At the DD-r2SCAN level, Be on Al's site in wurtzite AlN (space group P63mc) (net spin 1 μB at charge 0 and 0 μB at charge -1) (remark: from an extrapolated curve; such barriers missed their lab check, and real ones can be far lower) shows a classical hole-capture energy barrier from the crossing of the configuration-coordinate curves, initial charge -1 of 0.03 eV and an activation barrier for capture of a hole at charge -1, Marcus model of 0.01 eV.
According to ωB97X-D3(BJ), the RhCl(CO)2···CH3CH2OH precursor complex on the gas-phase protolysis pathway to Rh(CH3CH2O)(CO)2 + HCl (total electron spin 0) has a distance between the H and Cl atoms that become bonded in the reaction of 2.32 Å and a H-Cl Mayer bond order (bond formed by the reaction) of 0.09.